When the (010) face of ordered In0.25Al0.75As0.75Sb0.25 (space group Cm, monoclinic) (slab thickness = 10.4 Å) is calculated with PBEsol, the E_vac − E_CBM is 4.4 eV.

When Fe substituting for Ga (site 3 of 5) in Ga7BAs4Sb4 (space group Amm2) (1 in 14) is calculated with r2SCAN+rVV10 (remark: doubtful: it includes the strain energy of another functional's geometry), the substitution energy is 1.6 eV.

We ran HSE06 on Bi at the Sb position (site 2 of 2) in ordered Ga0.4Al0.6P0.6Sb0.4 (space group Cm, monoclinic) (substitution level 1/6) and found that its calculated maximum bandgap in the neighbourhood of the Fermi energy is 1.172 eV and its calculated highest occupied to lowest unoccupied eigenvalue gap is 1.172 eV.

When Co at the Ni position in FeNiAu2 (space group P4mm, tetragonal) (substitution level 1/8) is calculated with PBEsol, the near-Fermi-level density of states (DOS, window half-width ≈ 0.4 eV) is 0.764 states/eV per atom, the near-EF spin polarization is -56.44 %, the net spin magnetization integrated over the cell is 27.94 Bohr magnetons and the maximum atom-resolved spin moment is 2.811 Bohr magnetons.

We ran vdW-DF-cx on the (100) surface of CaAg4Zn2 (space group I4/mmm) (10.4 Å film) and found that its vacuum work function is 3.7 eV.

When a neutral P-on-Al antisite (next to 4 P) in GaAl5P3Sb3 (space group Pmm2) (24-atom cell, from the pure elements) is calculated with MACE-MPA-0 (machine-learned potential), the formation energy is 2.6 eV.

We ran r2SCAN+SOC on Nb substituting for Sc in ScRuNiZn (space group F-43m) (1 in 8) and found that its near-Fermi-level density of states (DOS, window half-width ≈ 0.4 eV) is 0.563 states/eV per atom.

When Si at the Ge position (site 1 of 2) in Hf3Ge3N8 (space group C2, monoclinic) (substitution level 1/6) is calculated with AM05 (remark: doubtful: it includes the strain energy of another functional's geometry), the substitution energy is -1.8 eV.

We ran r2SCAN+rVV10 on a two-dimensional crystal of TiMoReS6 (space group Cm, monoclinic) (2 layers thick) and found that its calculated energy gap is 0.0 eV.

We ran rSCAN on Mg2CdHf3N6 (space group P31m, trigonal) (remark: doubtful: it includes the strain energy of another functional's geometry) and found that its formation energy referenced to the P3m1 phases of MgHfN2 and CdHfN2 is -1.472 meV/atom.

We ran r2SCAN+D3(BJ) on Zr4AlN2 (space group Cmcm, orthorhombic) and found that its E_f is -1.3 eV/atom.

When LaPt4Al3 (space group R-3m) is calculated with r2SCAN+SOC, the near-Fermi-level density of states (DOS, window half-width ≈ 0.4 eV) is 0.279 states/eV per atom.